Calculated properties

According to r²SCAN, a (1 1 0) slab of intermetallic Ta5Ru3 (P4/mmm) (6.7-Å-thick slab) has a surface formation energy of 2.59 J m⁻².

According to r²SCAN+D3(BJ), a (1 0 0) slab of calcium magnesium oxide (Ca2MgO3) (Immm) (9.7-Å-thick slab) has a surface formation energy of 2.02 J m⁻².

At the GGA-PBEsol level, a (1 0 1) slab of intermetallic CaIr2Zn4 (I4/mmm) (8.2-Å-thick slab) shows a surface formation energy of 1.60 J m⁻².

At the r²SCAN+SOC level, a (1 0 0) slab of ordered Cs0.5Rb0.5HCl2 (I422) (7.2-Å-thick slab) (remark: doubtful: it includes the strain energy of another functional's geometry) shows a surface formation energy of 0.10 J m⁻².